Calculated properties

LaAg3Au (No. 44) / PET-OMat-S (machine-learned potential) (remark: doubtful: the cell and its end members may not have kept one structure) / formation energy referenced to the I4/mmm phases of LaAu4 and LaAg4 -24.50 meV atom⁻¹